MnCo2Ga4 [R-3m], (01-15) surface / r2SCAN (remark: on (01−15), next to Co) / r2SCAN activation energy for CH4 dissociation from the gas phase: 0.936 eV / r²SCAN transition state energy for dissociative chemisorption of CH4: 0.94 eV
manganese aluminum silicide MnAl2Si [P6_3/mmc], (10-10) face / r2SCAN (remark: on (10−10), C next to Al, H to Al and Mn) / r2SCAN activation energy for CH4 dissociation from the gas phase: 1.578 eV / r²SCAN transition state energy for dissociative chemisorption of CH4: 1.58 eV